Calculated properties

- amorphous In-Ga-Zn oxide (In:Ga:Zn = 2:1:3), In atom (neighbours O at 2.12, 2.13, 2.17 and 2.26 Å; nearest metal In at 3.16 Å; 2.06 Å from the defect) with the most spin in its sphere at an O vacancy (charge +1; the missing O was bonded to 2 In and 1 Zn; nearest metals In at 2.1 Å, In at 2.3 Å, Zn at 2.3 Å, In at 3.0 Å and In at 3.2 Å): LAK on r2SCAN geometries (remark: not checked against measurements; a learned potential made the glass; the isotropic part lacks core polarization; this form is never the stable one in HSE06) isotropic ¹¹⁵In hyperfine coupling 3344 MHz, principal ¹¹⁵In hyperfine value (smallest in size) 3258 MHz, principal ¹¹⁵In hyperfine value (middle in size) 3260 MHz, principal ¹¹⁵In hyperfine value (largest in size) 3514 MHz
- the reaction Ir(EtCp)(cod)(g) + 67/4 O2(g) → Ir(s) + 15 CO2(g) + 7 H2(g) + 7/2 H2O(g), cod: 1,5-cyclooctadiene: optB88-vdW//rev-vdW-DF2 (remark: this method missed its lab check, putting depositions too far uphill) electronic reaction energy -67.19 eV, reaction free energy with each gas at 1 bar (200 °C) -72.58 eV, reaction free energy with each gas at 1 bar (300 °C) -73.52 eV, reaction free energy with each gas at 1 bar (400 °C) -74.49 eV
- transition state of the gas-phase abstraction Rh(acac)(cod) + H → Rh(CH3C(O)CHC(CH2)O)(cod) + H2, doublet path; acac: acetylacetonate, cod: 1,5-cyclooctadiene: ωB97X-D3(BJ) C-H distance (breaking bond) 1.32 Å, C-H Mayer bond order (breaking bond) 0.51, H-H distance (forming bond) 0.96 Å, H-H Mayer bond order (forming bond) 0.48
- monoclinic ZrO2, space group P21/c, doped with gadolinium (12.5% of cation sites) and containing 3.12% compensating oxygen vacancies, clamped to the polar phase's (001) plane at -2% biaxial strain, in its own lowest orientation, one quasi-random Zr28Gd4O62 cell: PBEsol (remark: not checked against measurements) shortest edge of the pseudocubic cell 4.997 Å, middle edge of the pseudocubic cell 5.173 Å, longest edge of the pseudocubic cell 5.412 Å
- hexagonal Ru (elemental ruthenium) in No. 194, in biaxial tension in (10-10), equal strains in the plane, free along its normal: r2SCAN (remark: past the first instability in r2SCAN) distance between the Ru-Ru neighbours that the load stretches most (at 15% biaxial strain) 3.110 Å, distance between the Ru-Ru neighbours that the load stretches most (at 16% biaxial strain) 3.137 Å
- orthorhombic Ni2Si (dinickel silicide) in No. 62, freestanding 0.18 nm (010) film, 1 atomic layer, 300 K, current along [100]: RPBE on rescaled r2SCAN geometries (remark: not checked against measurements) ballistic conductance per width 2.68 G₀/nm, ballistic conductance per cross-sectional area 1.10 ×10¹⁵ S/m², ratio to the bulk's ballistic conductance per area 1.67, ratio to the bulk's conductivity (at the same constant relaxation time) 2.06, share of the ballistic conductance in the majority spin channel 65 %
- monoclinic ZrO2, space group P21/c, doped with gadolinium (6.25% of cation sites) and containing 1.56% compensating oxygen vacancies, clamped to the polar phase's (001) plane at 0% biaxial strain, in its own lowest orientation, one quasi-random Zr30Gd2O63 cell: r2SCAN+rVV10 effective coordination number of Gd 6.8, mean bond length of Gd 2.294 Å, effective coordination number of Zr 6.6, mean bond length of Zr 2.137 Å, effective coordination number of O 3.4, mean bond length of O 2.143 Å
- SiO2-covered Si3N4 (model 2), N atom (bonded to 2 Si at 1.66 to 1.68 Å with an angle of 88°; 0.0 Å from the defect's centre; 1.3 Å into the amorphous Si3N4 from the interface) at an N dangling bond (backed by two Si) (charge -1; 1.3 Å into the amorphous Si3N4 from the interface) in a stack: HSE06 ΔSCF (remark: atoms' shifts narrowly missed their lab check; one small model of the interface) core-level N 1s binding-energy shift (relative to the mean line inside the amorphous Si3N4 without the defect) -2.21 eV
- Al(C2H5)Br2 adsorbed on Al-terminated γ-TiAl(110): detailed balance with unit sticking on r2SCAN+rVV10//rev-vdW-DF2 (remark: the same calculation in rev-vdW-DF2 missed its lab check on binding energies; the slab's lower magnetic state isn't used) log10 of the desorption rate constant in s⁻¹ (200 °C) -2.8, log10 of the desorption rate constant in s⁻¹ (300 °C) 0.7, log10 of the desorption rate constant in s⁻¹ (400 °C) 3.2
- amorphous In-Zn mixed oxide with a molar In-to-Zn ratio of 1:3, O atom (neighbours Zn at 2.02 Å (which has 4 O), Zn at 2.04 Å (4 O), In at 2.13 Å (5 O), In at 2.57 Å (6 O), In at 2.62 Å (5 O); 1.77 Å from the defect) at an O vacancy (charge +2; the missing O was bonded to 3 In and 1 Zn; nearest metals In at 2.0 Å, In at 2.2 Å, In at 2.6 Å, Zn at 2.8 Å and Zn at 2.9 Å): HSE06 ΔSCF on r2SCAN geometries (remark: not checked against measurements; a learned potential made the glass; includes a lasting rearrangement of the glass; without the cell's charged background, about 0.2 eV higher per unit of positive charge) core-level O 1s binding-energy shift (relative to its element's mean in the defect-free film) -0.02 eV
- TiN (100), bare, reaction [C5H7O2]* + Mo(PhEt)2 → [C5H7O2]Mo(PhEt)* + PhEt (Mo(PhEt)2 = bis(ethylbenzene)molybdenum) at a full inhibitor layer of acetylacetone (enol) (bound by Hacac → C5H7O2* + ½ H2; 3.4 per nm²), less one molecule per cell,, 1.78 nm² cell, gas at 10 Pa: transition-state theory on rev-vdW-DF2//r2SCAN+rVV10 (remark: not checked against measurements; from a constrained structure, not a true saddle; its electronic state is in doubt; with estimated vibrations) log10 of the net rate per site in s⁻¹, ignoring competing reactions (150 °C) -31.8, log10 of the net rate per site in s⁻¹, ignoring competing reactions (250 °C) -26.0, log10 of the net rate per site in s⁻¹, ignoring competing reactions (350 °C) -22.1
- amorphous SiO2 with 4.1 OH per nm², reaction O-H* + MoO2Cl2 → O-MoO2Cl* + HCl at a full inhibitor layer of benzotriazole (bound by benzotriazole + OH* → C6H4N3* + H2O; 2.1 per nm²), 1.45 nm² cell, gas at 10 Pa: transition-state theory on ωB97M-V//r2SCAN+rVV10 (remark: not checked against measurements; one patch of a glass that a learned potential made; the slab has a lower form; with estimated vibrations) Arrhenius activation energy of the reaction from the adsorbed state (400 °C) 1.38 eV, log10 of the rate constant of the reaction from the adsorbed state in s⁻¹ (400 °C) 2.9, log10 of the reverse rate constant in s⁻¹ (400 °C) 8.8, Arrhenius activation energy of desorption of the gaseous product (400 °C) 0.41 eV, log10 of the rate constant of desorption of the gaseous product in s⁻¹ (400 °C) 12.0, log10 of the reaction probability per collision (400 °C) -6.6
- interface model of orthorhombic Hf0.5Zr0.5O2(100) on a-SiO2, O atom (bonded to 2 Hf at 2.03 to 2.34 Å and 1 Zr at 2.19 Å; 2.9 Å into the orthorhombic Hf0.5Zr0.5O2 from the interface) in a stack: HSE06 (remark: one small model of the interface; the alloy is an ordered stand-in) intrinsic-atomic-orbital (IAO) charge of O (ground state) -0.83 e
- isolated neutral Kr–Pb diatomic system, lowest electronic state found, head-on collision, by centre-of-mass energy: scalar-relativistic r2SCAN (remark: not checked against measurements) distance of closest approach (at 300 eV) 0.977 Å, distance of closest approach (at 1000 eV) 0.723 Å, distance of closest approach (at 3000 eV) 0.524 Å
- 16-formula-unit rutile TiO2 cell containing 1 Be in place of Ti and 1 more in interstitial positions, lowest arrangement found, stress-free, space group C2/m, the ideal rutile cell's axes a ≤ b, single domain at 0 K and fixed strain: PBEsol (remark: the same calculation in r2SCAN+rVV10 missed its lab check; the rutile cell is partly reconstructed; the rutile cell can't hold a distortion that may lower it; undoped rutile TiO2 comes out much too soft) permittivity between fields of ±1 MV/cm (along c) 245, polarization induced by 1 MV/cm (along c) 21.60 μC/cm², energy density stored at 1 MV/cm (along c) 9.11 J/cm³
- hexagonal TaSi2 (tantalum disilicide) in No. 180, Co_Ta defect: RPBE + defect scattering theory (remark: not checked against measurements; it's magnetic in only some functionals) residual resistivity in the dilute limit (averaged over directions) 87.5 μΩ cm per at.%